First-principles data

rev-vdW-DF2//r²SCAN+rVV10 predicts that EtSH adsorbed on Si(100)-(2×1), with one OH and one H on each dimer, and every OH on the same side of the row (associative (non-dissociative) adsorption at 0.85 nm⁻²) (remark: not checked against measurements) has an adsorption energy, negative when adsorption is favourable of -0.55 eV.
HSE06 ΔSCF on r²SCAN+rVV10 geometries predicts that a surface O atom (bonded to 3 Zn, and to In of the adsorbate; 0.1 Å below the adsorbate-free surface's top heavy atom) beside the adsorbed product of the step O-H* + InMe3 → O-InMe2* + CH4 on hydroxyl-covered wurtzite-type ZnO(0001) bearing 5.6 bridge-bonded OH groups per square nanometer (adsorbed at an areal density of 0.92/nm²) (remark: its lab check passed, but had no case like this; the slab has an unscreened polarization field; the slab's own field lowers the top's lines by roughly 0.2 eV against the substrate's; the product may have lower forms) has an O 1s core ionization energy (relative to the vacuum level of the surface with no adsorbate, calibrated using one experimental peak) of 532.27 eV and a ΔE_B(O 1s) relative to the substrate line of -0.84 eV.
r²SCAN gives an O vacancy near the interface of amorphous HfO2 on amorphous In3GaZn2O8 (5.1 Å into the amorphous HfO2 from interface 1, total charge +2, reaction: H in the O vacancy + H on a nearby anion → the vacancy + H2) (remark: one path at one site in one model; not checked against measurements) a reverse barrier of 0.55 eV.
ωB97M-V/C-PCM//B3LYP-D4 gives aqueous-phase Si–H bond breaking induced by HF2⁻ in the Si(GeH3)2F–H cluster representing SiGe (3 additional explicit H₂O, etchant at 1 mol L⁻¹, associative reaction path) (remark: this method missed its lab check; the change with temperature is unreliable; B3LYP-D4 and ωB97M-V disagree, so the saddle may be misplaced) a log10 k (Eyring, per bond, k in s⁻¹, 80 °C, 1 M etchant) of 2.9.
ωB97M-V/SMD//B3LYP-D4 gives the aqueous cleavage of the Si-C bond of Si(OH)3-CH3 (a cluster model of a low-k organosilicate) by F⁻ with NH4⁺ (3 further explicit waters, etchant at 1 mol/L, its parts already together, associative path) (remark: this method missed its lab check) a largest free energy barrier at 25 °C measured from the reactants or any preceding minimum of 164.0 kJ mol⁻¹ and a per-bond log10 TST rate (rate in s⁻¹) for 1 M preassociated etchant at T = 25 °C of -15.9.
LAK with a full core hole on r²SCAN geometries predicts that an O atom (neighbours Zn at 2.01 Å (which has 4 O), In at 2.12 Å (5 O), In at 2.24 Å (5 O)) in amorphous In-Zn oxide (In:Zn = 1:1) (defect-free, quenched sample 1, 1 eV broadening, energy scale calibrated to ZnO's measured peak) (remark: not checked against measurements; a learned potential made the glass) has a σ_peak (O K-edge absorption, 1st of 2 peaks) of 1.01 Mb and an oxygen K-edge photoabsorption cross section at peak 2 of 2 of 0.59 Mb.
PBE0-D3(BJ) predicts that gaseous SiMe3(NC4H8) (NC4H8: pyrrolidino) has a permanent electric dipole moment of 0.27 D, an energy of the highest-lying occupied molecular orbital of -6.04 eV, a calculated ΔE_HOMO-LUMO of 5.79 eV, an E_ZPVE of 604.6 kJ mol⁻¹, a standard molar entropy at 298 K of 454 J/(mol K) and a strongest IR band position (harmonic) of 2939 cm⁻¹.
r²SCAN+rVV10 predicts that w-GaN:In with In at 16.7% of cation sites ((0001) film, biaxial strain ε = -3%, one quasi-random cation arrangement in a Ga40In8N48 cell) (remark: not checked against measurements) has an a-axis lattice constant of 3.139 Å and a unit-cell dimension along the c axis of 5.348 Å.